{"formula": "amorphous HfO₂ with 6.7×10¹⁴ OH/cm²", "case": "reaction O-[C6H12BO2]* + Hf(NMe2)4 → O-Hf(NMe2)3* + [C6H12BO2]NMe2 (Hf(NMe2)4 = tetrakis(dimethylamido)hafnium) at a full inhibitor layer of pinacolborane (bound by HBpin + H* → BC6H12O2* + H2; 3.3 per nm²), less one molecule per cell,, 1.19 nm² cell, gas at 10 Pa", "xc": "transition-state theory on r2SCAN+rVV10", "remark": "not checked against measurements; from a constrained structure, not a true saddle; one patch of a glass that a learned potential made; the true top may be higher; with estimated vibrations", "log10 of the net rate per site in s⁻¹, ignoring competing reactions (150 °C)": -14.7, "log10 of the net rate per site in s⁻¹, ignoring competing reactions (250 °C)": -13.4, "log10 of the net rate per site in s⁻¹, ignoring competing reactions (350 °C)": -12.4}
{"formula": "amorphous SiO2 with 4.1 OH per nm²", "case": "reaction O-H* + Ru(acac)3 → O-Ru(acac)2* + Hacac (Ru(acac)3 = tris(acetylacetonato)ruthenium) at a full inhibitor layer of acetic acid (bound by AcOH + OH* → C2H3O2* + H2O; 3.4 per nm²), less one molecule per cell,, 1.45 nm² cell, gas at 10 Pa", "xc": "transition-state theory on HSE06-D3(BJ)//r2SCAN+rVV10", "remark": "not checked against measurements; crowded by its periodic images; from a constrained structure, not a true saddle; one patch of a glass that a learned potential made; the slab has a lower form; the top may be a constrained point on the way into the layer; with estimated vibrations", "log10 of the net rate per site in s⁻¹, ignoring competing reactions (150 °C)": -11.9, "log10 of the net rate per site in s⁻¹, ignoring competing reactions (250 °C)": -10.6, "log10 of the net rate per site in s⁻¹, ignoring competing reactions (350 °C)": -9.7}
{"formula": "bare Cu(111) surface", "case": "reaction Ru(tmm)(CO)3 → Ru(tmm)(CO)2* + CO* (Ru(tmm)(CO)3 = tricarbonyl(trimethylenemethane)ruthenium) at a full inhibitor layer of butyltrihydroxysilane (bound by Si(nBu)(OH)3 → SiC4H11O3* + ½ H2; 5.4 per nm²), less one molecule per cell,, 1.48 nm² cell, gas at 10 Pa", "xc": "transition-state theory on optB88-vdW//r2SCAN+rVV10", "remark": "not checked against measurements; a lower path may exist; a surface atom is drawn up, over an unknown barrier; from a constrained structure, not a true saddle; its electronic state is in doubt; the final products' energy is unknown; the inhibitors move aside, over an unknown barrier; the reference layer relaxed to a lower form; with estimated vibrations", "log10 of the net rate per site in s⁻¹, ignoring competing reactions (150 °C)": -41.4, "log10 of the net rate per site in s⁻¹, ignoring competing reactions (250 °C)": -33.7, "log10 of the net rate per site in s⁻¹, ignoring competing reactions (350 °C)": -28.4}
{"formula": "bare W(110)", "case": "reaction [C4H9S]* + W(CO)6 → [C4H9S]W(CO)5* + CO at a full inhibitor layer of butanethiol (bound by BuSH → C4H9S* + ½ H2; 6.1 per nm²), less one molecule per cell,, 1.48 nm² cell, gas at 10 Pa", "xc": "transition-state theory on r2SCAN+rVV10", "remark": "not checked against measurements; from a constrained structure, not a true saddle; the reference layer relaxed to a lower form; the top may be a constrained point on the way into the layer; with estimated vibrations", "log10 of the net rate per site in s⁻¹, ignoring competing reactions (150 °C)": -18.5, "log10 of the net rate per site in s⁻¹, ignoring competing reactions (250 °C)": -15.7, "log10 of the net rate per site in s⁻¹, ignoring competing reactions (350 °C)": -13.7}
{"formula": "clean TiN(100)", "case": "reaction [C6H4N3]* + Mo(CO)6 → [C6H4N3]Mo(CO)5* + CO at a full inhibitor layer of benzotriazole (bound by benzotriazole → C6H4N3* + ½ H2; 5.0 per nm²), less one molecule per cell,, 1.78 nm² cell, gas at 10 Pa", "xc": "transition-state theory on r2SCAN+rVV10", "remark": "not checked against measurements; from a constrained structure, not a true saddle; the final products' energy is unknown; with estimated vibrations", "log10 of the net rate per site in s⁻¹, ignoring competing reactions (150 °C)": -49.0, "log10 of the net rate per site in s⁻¹, ignoring competing reactions (250 °C)": -40.0, "log10 of the net rate per site in s⁻¹, ignoring competing reactions (350 °C)": -33.9}
{"formula": "bare Ru(0001)", "case": "reaction Ru(EtCp)2 → C14H17Ru* + H* (by C-H scission; Ru(EtCp)2 = bis(ethylcyclopentadienyl)ruthenium) at a full inhibitor layer of octylphosphonic acid (bound by OctPO3H2 → PC8H18O3* + ½ H2; 5.7 per nm²), less one molecule per cell,, 1.57 nm² cell, gas at 10 Pa", "xc": "transition-state theory on r2SCAN+rVV10", "remark": "not checked against measurements; from a constrained structure, not a true saddle; the final products' energy is unknown; the reference layer relaxed to a lower form; with estimated vibrations", "log10 of the net rate per site in s⁻¹, ignoring competing reactions (150 °C)": -31.3, "log10 of the net rate per site in s⁻¹, ignoring competing reactions (250 °C)": -25.6, "log10 of the net rate per site in s⁻¹, ignoring competing reactions (350 °C)": -21.7}